DFT results

Within DFT (r2SCAN), a neutral Cu-on-Ta antisite defect in TaCuGe2 (tantalum copper germanide) [#129] (32-atom cell) is found to have a near-Fermi-level density of states (DOS, window half-width ≈ 0.4 eV) of 0.234 states/eV per atom. Within DFT (PBEsol), a Hf dopant on a Zr site in intermetallic ScZr2Al [#123] (12.5% Hf) is found to have a near-Fermi-level density of states (DOS, window half-width ≈ 0.4 eV) of 0.932 states/eV per atom. Within DFT (LDA), AlB2-type hafnium diboride is found to have a near-Fermi-level density of states (DOS, window half-width ≈ 0.4 eV) of 0.099 states/eV per atom. Within r²SCAN+SOC, an As dopant on a Ge site in TiRuGe (titanium ruthenium germanide) [#62] (1 in 8) is found to have a near-Fermi-level density of states (DOS, window half-width ≈ 0.4 eV) of 0.488 states/eV per atom.